formula	case	functional	remark	lattice thermal conductivity at 300 K (with only the defect's force-constant change) [W/(m K)]
zinc blende silicon carbide	carbon-site aluminum, charge state +1, 2 unpaired electrons, free-carrier scattering neglected, defect concentration 1 × 10²⁰ cm⁻³	r²SCAN + T-matrix and Boltzmann transport	this method missed its lab check on dopants that give free carriers; the defect's scattering is probably a little low; leaves out scattering by the defect's spin or reorientation; may not be converged in the phonon mesh; rough, as its electronic state depends on the k-points	192